Simulation summary

Formula & Space group & System & Functional & Remark & Result \\
\hline
Ba2PdGe & R3m & (11-20) surface, 6.7 Å film & vdW-DF3-opt1 & - & density of states within about 0.2 eV of the Fermi level 1.075 states/eV per atom \\
trigonal Nb10Si7 & #162 & neutral niobium self-interstitial, calculated in a cell of 34 atoms & r²SCAN & doubtful: the average over energy may be far from the value at the Fermi level itself, and can even change the other way & density of states within about 0.4 eV of the Fermi level 0.478 states/eV per atom \\